Calculated properties

| Crystal | Space group | Case | Theory | Remark | Isotropic ¹⁴N hfcc [MHz] | Dipolar hyperfine coupling T of ¹⁴N (A∥ = A_iso + 2T) [MHz] |
|---|---|---|---|---|---|---|
| wurtzite AlN | P6_3mc | N(i)-N(i) associate, charge -1, spin 1/2, about C1 symmetry, nucleus: N with 4 Al at 1.84 to 2.00 Å, 2.32 Å from the atom with the most spin | r²SCAN on HSE06 geometries | in a test radical the isotropic part was over 25% off the all-electron value | 28.3 | 5.50 |